1. Ca2SrBa3S6 (space group C2/m, monoclinic): r2SCAN+rVV10 electron effective mass along a direction 12° from [100] 0.44 mₑ, electron mass transverse to that direction 0.45 mₑ
2. Rb3InSi5O12(OH)2 (space group Cc): r2SCAN meta-GGA electron effective mass me* at 9° to [10−1] 0.47 mₑ, me* along b 0.48 mₑ, electron effective mass me* at 16° to [101] 0.50 mₑ
3. AlBa3S4Br (space group Pnma, orthorhombic): r2SCAN+rVV10 effective electron mass in the c direction 0.70 mₑ, electron effective mass me* along the a direction 0.78 mₑ, me* along b 0.92 mₑ
4. MgPu2Br6 (space group C2/m): r2SCAN+rVV10 me* along b 4.5 mₑ, electron effective mass me* at 26° to [101] 6.3 mₑ
5. VMgTeO6 (space group P-31c, trigonal): r2SCAN meta-GGA ab-plane effective electron mass 2.2 mₑ
6. KCsSiOS2 (space group P-1, triclinic): r2SCAN+rVV10 electron effective mass me* at 21° to [01−1] 0.36 mₑ, electron effective mass me* at 13° to [10−1] 0.51 mₑ, electron effective mass me* at 6° to [111] 0.59 mₑ
7. MgSrSbI (space group R-3m, rhombohedral): r2SCAN+rVV10 ab-plane effective electron mass 0.27 mₑ, effective electron mass in the c direction 2.2 mₑ
8. AcHS (space group P63/mmc, hexagonal): r2SCAN meta-GGA ab-plane effective electron mass 0.43 mₑ, effective electron mass in the c direction 0.42 mₑ
9. GaInK2Br4 (space group P2/m, monoclinic): r2SCAN+rVV10 me* along b 0.39 mₑ, effective electron mass in the c direction 0.40 mₑ, electron effective mass m* parallel to the reciprocal axis a* 0.84 mₑ
10. K3BrCl2 (space group P-3m1): r2SCAN+rVV10 ab-plane effective electron mass 0.43 mₑ, effective electron mass in the c direction 0.42 mₑ
11. ZnCO3 (space group Pnma): r2SCAN meta-GGA me* along b 1.2 mₑ, effective electron mass in the c direction 1.3 mₑ, electron effective mass me* along the a direction 2.3 mₑ
12. CdCa2Cs3Br9 (space group P-3m1, trigonal): r2SCAN+rVV10 ab-plane effective electron mass 0.54 mₑ, effective electron mass in the c direction 0.59 mₑ
13. TiCr2Li3O6 (space group P-1, triclinic): r2SCAN+U electron effective mass me* along the a direction 0.99 mₑ, me* along b 2.7 mₑ
14. CuYTe2 (space group P3m1, trigonal): r2SCAN+rVV10 ab-plane effective electron mass 0.44 mₑ, effective electron mass in the c direction 1.1 mₑ
15. PmCeCl5 (space group P21/m, monoclinic): r2SCAN+U me* along b 6.7 mₑ
16. Nd2K3SbTe6 (space group C2/m, monoclinic): r2SCAN+rVV10 effective electron mass at 5° to the ab-plane normal 0.90 mₑ, electron effective mass along a direction 5° from [100] 1.4 mₑ, me* along b 2.4 mₑ
17. FeGeSbO6 (space group P42nm): r2SCAN+U ab-plane effective electron mass 34 mₑ, effective electron mass in the c direction 1.8 mₑ
18. AcCa2KSe4 (space group P2/m, monoclinic): r2SCAN+rVV10 [101]-direction electron mass 0.32 mₑ, me* along b 0.34 mₑ, [10−1]-direction electron mass 3.3 mₑ
19. CrVI4 (space group P-1): r2SCAN+U+rVV10 electron effective mass me* along the a direction 3.9 mₑ, electron effective mass me* at 22° to [01−1] 40 mₑ
20. V2CaBaO7 (space group Pnma, orthorhombic): r2SCAN meta-GGA me* along b 2.8 mₑ, effective electron mass in the c direction 3.6 mₑ
21. Rb2AgS3C3N3 (space group P21/c, monoclinic): r2SCAN meta-GGA effective electron mass in the c direction 0.74 mₑ, me* along b 1.0 mₑ, electron effective mass m* parallel to the reciprocal axis a* 1.5 mₑ
22. TcTl2I2Br4 (space group C2/m, monoclinic): r2SCAN+rVV10 me* along b 1.3 mₑ, electron effective mass along a direction 16° from [100] 1.4 mₑ, effective electron mass at 16° to the ab-plane normal 4.7 mₑ
23. Ni3Na2Cl8 (space group R-3m, rhombohedral): r2SCAN+U ab-plane effective electron mass 3.8 mₑ
24. LiCrGeS3 (space group P21/m): r2SCAN+rVV10 me* along b 1.2 mₑ, electron effective mass in a direction tilted 11 degrees from the c axis 3.8 mₑ, me* (11° from a*) 5.0 mₑ